Calculated properties

Crystal; Space group; Case; Method; Remark; Result
In₂AlAsSe₃; #17; -; r2SCAN+rVV10; -; "shear modulus 20 GPa; Young's modulus 52 GPa"
Si₁₅As₁₁; #10; (102)-oriented surface; DFT-r2SCAN; may be polar; surface energy 0.29 J/m²
ScZr4B4C3; P-3m1; -; DFT-r2SCAN; -; "plasma energy in r2SCAN 3.14 eV; resistivity at 300 K of a square wire 8 nm wide in r2SCAN 48.6 μΩ cm; phonon-limited resistivity at 77 K by Ziman's formula in r2SCAN 0.93 μΩ cm; Drude lifetime of the electrons at 300 K in r2SCAN 23.6 fs; rise of the phonon-limited resistivity with temperature at 300 K 0.512 % per K; ratio of the highest to the lowest resistivity by direction in r2SCAN 1.32"
RhSnSbO₆; #7; -; DFT-r2SCAN; -; electronic permittivity by r2SCAN 6.01
SrBi₂O₄; #12; -; r2SCANh; -; theoretical band gap 3.94 eV
PtSnS4; P2/m; temperature: 300; r2SCAN+rVV10; -; lattice thermal conductivity along c at 300 K by the Boltzmann equation in r2SCAN 35.52 W/(m K)
CsRbHg2Cd4Te7; Cmm2; -; DFT-r2SCAN; -; "density 5.80 g/cm³; energy above competing phases 12 meV/atom; cohesive energy 2.15 eV/atom"
Sc₃P₂S; #164; (01-13)-oriented surface; DFT-r2SCAN; -; surface energy 0.95 J/m²